Relaxed structures from a DFT study of the gas-phase ligand exchange Rh(C2H4)2(acac) + Si2H6 → RhH(C2H4)2 + CH3C(O)CHC(CH3)OSiH2SiH3; acac: acetylacetonate

They can include metastable forms and fragments. Learned potentials proposed many of the starting structures.

The products' complex (9 C, 21 H, 2 O, 1 Rh and 2 Si atoms, singlet), relaxed in ωB97X-D3(BJ):
35
pbc="F F F"
Rh 0.885 1.191 -1.275
C 1.144 3.235 -0.383
H 0.517 3.905 -0.973
H 0.922 3.181 0.686
C 2.381 2.833 -0.862
H 3.136 2.437 -0.179
H 2.736 3.18 -1.834
C 2.628 0.134 -2.033
H 3.274 -0.237 -1.232
H 3.124 0.751 -2.786
C 1.472 -0.592 -2.386
H 1.086 -0.542 -3.407
H 1.263 -1.527 -1.857
C -0.574 -3.609 1.193
H -0.507 -4.249 0.301
H -1.173 -4.099 1.971
H 0.453 -3.451 1.563
C -1.125 -2.273 0.81
O -0.54 -1.712 -0.185
C -2.176 -1.675 1.515
H -2.636 -2.214 2.342
C -2.57 -0.362 1.257
C -3.61 0.328 2.082
H -4.376 0.753 1.418
H -3.129 1.167 2.61
H -4.074 -0.348 2.812
O -2.053 0.366 0.326
Si -0.849 -0.094 -0.874
H -1.753 -0.583 -1.949
H 0.798 1.874 -2.726
H -0.687 1.663 -1.347
Si 1.354 0.301 0.914
H 0.294 0.014 1.95
H 2.115 -0.997 0.887
H 2.249 1.252 1.652
